crystal & symmetry & system & method & remark & result \\
\hline
Sc2S3 & #15 & O_i^0 center, Sc-rich limit, 30-atom supercell & PBEsol & - & defect formation energy -1.1 eV \\
RuIn3 & Pnma & (100) surface, 7.3 Å film & HISS & - & theoretical band gap 0.0 eV \\
Ta5WMo6 & #71 & - & PET-OMat-S (machine-learned potential) & - & bulk modulus 232 GPa \\
theta-Al2Cu & #140 & Zr_Al center, 3.12% Zr-doped & r²SCAN & - & lattice constant a 5.990 Å; lattice constant c 4.872 Å; change in volume per atom 1.183 % \\
Ag7Cu & #225 & N_i^0 center, supercell of 32 atoms & HISS & - & density of states within about 0.4 eV of the Fermi level 0.251 states/eV per atom \\
Hf2NiZnN & P4/nmm & (101) surface, 13.0 Å film & r²SCAN & - & surface energy 1.9 J/m2 \\
Pt3ZrTeSe7 & #156 & P_Se center (site 7 of 7), 1/21 substitution & r2SCAN+D3(BJ) & - & lattice constant a 3.781 Å; lattice constant c 21.62 Å; mean distance from the doped site to its 3 nearest neighbours 2.397 Å; change in volume per atom -2.236 % \\
Co3Si & #221 & (311) slab, film 10.4 angstroms in thickness & r²SCAN & doubtful: the cells may differ in a second way, such as a distortion that only some of them made, so their differences needn't come from the stated change & surface energy 2.0 J/m2 \\
NiRe2O8 & #164 & sheet, thickness of 2 layers & rVV10 & - & ionization energy 7.8 eV \\
CaScZn4 & #216 & Zr_Sc center, 1/4 substitution & vdW-DF & doubtful: it includes the strain energy of another functional's geometry & substitution energy 0.6 eV \\
SrCu4Sn & #216 & Ag_Cu center, 1/16 substitution & r²SCAN & - & substitution energy -0.1 eV \\
P2S3 & #31 & sheet, thickness of 4 layers & HSE12s & - & theoretical band gap 3.4 eV \\